Simulation summary

r²SCAN gives BiMn4O3(SeO3)3 (space group P1) a largest local moment of 4.05 Bohr magnetons, a μ_0M_s of 0.43 T and an energy change from FM to the most stable non-FM ordering of -17 meV per magnetic atom.

r2SCAN+U gives Tl2CuFeF6 (space group I4/mmm) a largest local moment of 3.99 Bohr magnetons, a μ_0M_s of 0.00 T and an energy change from FM to the most stable non-FM ordering of -26 meV per magnetic atom.

r²SCAN gives RbMnSe2 (space group I-4m2) a largest local moment of 3.94 Bohr magnetons, a μ_0M_s of 0.41 T, a magnitude of the spin polarization at the Fermi level of 100 % and an energy change from FM to the most stable non-FM ordering of 34 meV per magnetic atom.

r2SCAN+U+rVV10 gives CsW2Mo2Cl13 (space group C2) a largest local moment of 2.02 Bohr magnetons, a μ_0M_s of 0.00 T and an energy change from FM to the most stable non-FM ordering of -127.1 meV per magnetic atom.